Simulation summary

Q: What does r2SCAN+SOC give for In2NSb in Pmc21?
A: The computed electronic band gap is 0.00 eV.